Simulation summary

With PET-OMAD-S (machine-learned potential), we obtain for dolomite-type CaB2SnO6 a compression modulus of 121 GPa.